First-principles data

We ran r2SCAN meta-GGA on Al₆GeP₈Zn (space group Pmn2₁, no. 31) and found that its calculated band gap is 1.60 eV.
We ran HSE06+D3 on BiF₈In (space group C2/m, no. 12) and found that its formation energy is -2.12 eV per atom.
We ran r²SCAN+rVV10 on K₅Pd₇Sc₅Te₁₉ (space group Pm, no. 6) and found that its volume is 28.5 Å³ per atom.
We ran HSE06 hybrid DFT on Mg₂O₈PtTi₂ (space group C2/m, no. 12) and found that its calculated least direct gap is 3.66 eV, its density is 5.35 g/cm³ and its energy above competing phases is 42 meV/atom.
When Be₂MgP₂ (space group P3̄m1, no. 164) is calculated with r²SCAN+rVV10, the volume is 14.2 Å³ per atom.
We ran r2SCAN meta-GGA on ordered Hf₀.₅Ti₀.₅Pd₃ (space group P6₃/mmc, no. 194) and found that its volume is 15.3 Å³ per atom.
When La₂O₆SbTl (space group P2₁/c, no. 14) is calculated with G0W0@r²SCAN, the calculated band gap by G0W0 is 4.74 eV.
We ran r2SCAN meta-GGA on BiCa₂O₆Sb (space group P2₁/c, no. 14) and found that its formation energy is -2.25 eV per atom.